Simulation summary

rev-vdW-DF2 predicts that the band of the N-H stretch of weakly hydrogen-bonded NH bonded to three Al (one mode per cell) at the reacting site before the step N-H* + MoO2Cl2 → N-MoO2Cl* + HCl on (10-10) surface of AlN with one NH2 group bonded to each outermost aluminum and one hydrogen atom to each outermost nitrogen (in-plane cell area of 0.9 nm²) has a bond length averaged over the stretching bonds of 1.040 angstrom.

transition-state theory on optB88-vdW//r²SCAN+rVV10 predicts that TaCl5 adsorbed on amorphous SiO2 with 4.1 OH per nm² (1.45 nm² cell, gas at 10 Pa) (remark: not checked against measurements; one patch of a glass that a learned potential made; the slab has a lower form) has a lg θ_eq for molecular adsorption at 250 °C, with no reactions considered of -3.1.

ωB97M-V//r²SCAN+rVV10 predicts that the ligand transfer F* + BBr3 → Br* + BFBr2, which hands Br to a top Al atom (originally bonded to 5 F) on α-AlF3(01-12), five-coordinated site (surface area of 1.92 nm² per cell) (remark: r2SCAN+rVV10 missed its lab check on barriers; a lower path may exist; the ligand ends on another atom) has an overall activation energy with desorption included, taken as the largest climb from any state to a later one of 1.01 eV.

LAK on r²SCAN geometries gives an O atom (neighbours Ga at 1.93 Å (which has 4 O), Zn at 1.94 Å (4 O), Ga at 2.16 Å (4 O), In at 2.17 Å (5 O); 2.1 Å from the defect) at an O vacancy (charge +1; the missing O was bonded to 1 Ga and 2 Zn; nearest metals Zn at 1.8 Å, Ga at 1.8 Å, Zn at 2.3 Å, Zn at 2.6 Å and Zn at 3.2 Å) in InGaZnO4 in the amorphous state (remark: a learned potential made the glass; it may ionize in a larger cell; this form is never the stable one in HSE06) a s-orbital spin population in the atom's PAW sphere of 0.007 electrons and an atomic p spin population (PAW sphere) of 0.050 electrons.

ωB97M(2)//PBE0-D3(BJ) predicts that the gas-phase reaction W(NMe2)5 → W(NMe2)4 + NMe2 (remark: not checked against measurements) has a bond dissociation enthalpy at 298 K of 206.2 kJ mol⁻¹.

r²SCAN+rVV10//rev-vdW-DF2 gives the surface reaction CH2NH2* → CH2NH* + H* on the Si-terminated MnP-type RhSi(011) surface (axes b < a < c) (remark: the same calculation in rev-vdW-DF2 missed its lab check) an activation barrier relative to the adsorbed reactant of 1.03 eV.

DD-PBE0 gives interstitial H in amorphous In-Ga-Zn oxide (In:Ga:Zn = 2:1:1) (171-atom sample no. 2) (remark: a learned potential made the glass; not checked against measurements) a +1/-1 charge-state transition level measured downward from the CBM (each charge at its preferred site, non-hydride configurations excluded at -1) of -0.55 eV and a (+1/-1) charge transition level below the conduction band minimum, between the most stable site of each charge state of -0.07 eV.

transition-state theory on rev-vdW-DF2//r²SCAN+rVV10 predicts that the reaction CH4(g) + H* → CH3* + H2(g) (exchange with a surface group; the two bonds swap partners) at a surface Si atom at a step's edge on vicinal 4H-SiC(000-1) surface with bilayer steps and H termination (A = 2.62 nm² per surface cell) (remark: not checked against measurements) has a log10 of the gas-surface reaction rate in s⁻¹ per free site at a reactant gas pressure of 1 Torr and 1100 °C of -8.4, a log10 of the gas-surface reaction rate in s⁻¹ per free site at a reactant gas pressure of 1 Torr and 1350 °C of -6.4 and a log10 of the gas-surface reaction rate in s⁻¹ per free site at a reactant gas pressure of 1 Torr and 1600 °C of -5.0.

transition-state theory on PBEsol gives a single Mo adatom on Rh(111) with a quarter monolayer of C (remark: not checked against measurements; the search for paths was incomplete; the added element's arrangement is assumed; the prefactor is assumed, and may be tenfold off) a rate constant k_hop(25 °C) per path, easiest direction of 9.2e-14 s⁻¹, a rate constant k_hop(100 °C) per path, easiest direction of 1.8e-08 s⁻¹, a rate constant k_hop(250 °C) per path, easiest direction of 0.021 s⁻¹ and a rate constant k_hop(400 °C) per path, easiest direction of 51 s⁻¹.

B2GP-PLYP-D3(BJ)//ωB97X-D3(BJ) gives the gas-phase dissociative electron attachment e⁻ + In(OMe)2 → In(OMe) + OCH3⁻ (remark: not checked against measurements) a minimum energy thermochemically required for the reaction at 0 K of -0.41 eV.

RPBE//rev-vdW-DF2 predicts that the reaction CH2NH2* → CH2NH* + H* on Ru(10-15) has an activation barrier relative to the adsorbed reactant of 1.16 eV.

RPBE//rev-vdW-DF2 gives the reaction SiHCH3* → CH3* + SiH* on Si/Ti-terminated C54-TiSi2(131) (axes a < b < c) an activation barrier relative to the adsorbed reactant of 0.93 eV.

rev-vdW-DF2 gives solid Cu(C7H10)(C5F7O2) (C7H10 has SMILES C=C(C)C#CCC, C5F7O2 has SMILES O=C(C(F)=C([O-])C(F)(F)F)C(F)(F)F) (crystalline molecular solid, P21/c symmetry, primitive-cell Z = 4) a d_avg(Cu–O) of 1.953 angstrom, a d_avg(Cu–C) of 1.950 angstrom, a shortest intermolecular F···H distance of 2.33 angstrom, a shortest intermolecular F···C distance of 3.13 angstrom, a closest intermolecular C···C contact of 3.44 angstrom and a closest intermolecular Cu···Cu contact of 3.85 angstrom.

ωB97M-V//ωB97X-D3(BJ) predicts that the gas-phase dissociation PMe2(SMe)⁺ → PMe(SMe)⁺ + CH3 (remark: not checked against measurements) has a fragmentation energy at 0 K of 2.21 eV.

r²SCAN+rVV10 with HSE06 band edges gives Cu on In's site in zinc-blende InAs (F-43m) (remark: a further charge may be stable; this method missed its lab check) a maximum stable charge state of 0.00 e and a lowest charge state that is stable of -1 e.

r²SCAN + transition-state theory with a kT/h prefactor gives a Si dangling bond (backed by two Si and one O) near the interface of HfO2/SiO2 on Si(001) (0.6 Å into the Si from interface 1, the upper (001) face of Si against SiO2, total charge 0, reaction: Si-F + H2O → Si-OH + HF) (remark: one path at one site in one model; not checked against measurements) a log10 of the ZPE-corrected forward rate constant in s⁻¹ at 125 °C of -1.4, a log10 of the ZPE-corrected forward rate constant in s⁻¹ at 400 °C of 4.7, a zero-point-corrected log10 of the reverse reaction rate in s⁻¹ at 125 °C of -21.7 and a zero-point-corrected log10 of the reverse reaction rate in s⁻¹ at 400 °C of -7.3.

r²SCAN-D4//ωB97X-D3(BJ) predicts that gaseous Hf(SiMe3)Cl3 (name: trichloro(trimethylsilyl)hafnium) (remark: not checked against measurements) has a vertical ionisation energy (VIE) of 8.34 eV, a first adiabatic ionization energy of 7.70 eV, an E(neutral) − E(anion) with both at the neutral equilibrium geometry of 0.72 eV, an AEA of 1.11 eV and a vertical detachment energy of the anion of 1.83 eV.

ωB97M-V//ωB97X-D3(BJ) predicts that gaseous InH2(OEt) (name: ethoxodihydridoindium) has an oxygen 2p content of the orbital vacated by vertical electron removal of 74 %, a carbon 2p content of the orbital vacated by vertical electron removal of 12 %, a hydrogen 1s content of the orbital vacated by vertical electron removal of 6 %, an indium 5p content of the orbital vacated by vertical electron removal of 4 % and an RMS radius of the orbital vacated by vertical ionization of 1.4 angstrom.

PBE0-D3(BJ)/SMD//B3LYP-D4 predicts that the aqueous cleavage of the Ge-Ge bond of GeH(GeH3)2-GeH3 (a cluster model of germanium) by water (3 further explicit waters, in pure water, direct path with no adduct) (remark: this method missed its lab check; the change with temperature is unreliable; rough, as its top isn't a saddle; ωB97M-V's barriers for Ge and SiGe are far above those from measured etch rates) has a lg(k/s⁻¹) per bond from Eyring theory in pure H2O at 80 °C of -14.8 and a lg(k/s⁻¹) per bond from Eyring theory in pure H2O at 160 °C of -11.0.

B2GP-PLYP-D3(BJ)//ωB97X-D3(BJ) gives the gas-phase ion-pair formation e⁻ + nHexNH2 → NH2CH2CH2CH2CH2⁺ (rearranged) + C2H5⁻ + e⁻ (parent molecule: hexylamine) (remark: not checked against measurements) a minimum energy thermochemically required for the reaction at 0 K of 9.08 eV.

scalar-relativistic r²SCAN gives an isolated pair of neutral S and Xe atoms (lowest electronic state found, spin-unrestricted) a number of spin-up minus spin-down electrons with the atoms 0.7 Å apart of 4, a number of spin-up minus spin-down electrons with the atoms 0.8 Å apart of 4, a number of spin-up minus spin-down electrons with the atoms 0.9 Å apart of 4, a number of spin-up minus spin-down electrons with the atoms 1 Å apart of 0.00, a number of spin-up minus spin-down electrons with the atoms 1.1 Å apart of 0.00 and a number of spin-up minus spin-down electrons with the atoms 1.2 Å apart of 0.00.

PBE0-D3(BJ)//ωB97X-D3(BJ) predicts that the gas-phase dissociative ionization e⁻ + SnClBr3 → SnBr3⁺ + Cl + 2 e⁻ (remark: not checked against measurements) has a minimum energy thermochemically required for the reaction at 0 K of 11.66 eV.

transition-state theory on HSE06-D3(BJ)//r²SCAN+rVV10 gives the reaction N-H* + Si2H6 → N-SiH2(SiH3)* + H2 on NH2/OH/NH-terminated amorphous Si2N2O (1.7, 3.4 and 3.4 groups/nm², respectively) (1.18 nm² supercell, gas pressure 10 Pa) (remark: r2SCAN+rVV10 missed its lab check on sticking probabilities; its edge-sharing tetrahedra may be unusually reactive; one patch of a glass that a learned potential made; the slab has a lower form; with estimated vibrations) a decadic logarithm of the rate coefficient in s⁻¹ for reaction out of the adsorbed state at 250 °C of -3.6.

B2GP-PLYP-D3(BJ)//ωB97X-D3(BJ) gives the gas-phase ion-pair formation e⁻ + WOCl4(NHMe2) → WCl4(NHMe2)⁺ + O⁻ + e⁻ (remark: not checked against measurements) a minimum energy thermochemically required for the reaction at 0 K of 12.00 eV.